First-principles data

- AgMg2InTe4(110) surface [I-42m]: band alignment in G0W0 (on r2SCAN's bands) IP (G0W0, most stable surface) 6.59 eV, G0W0 electron affinity 4.17 eV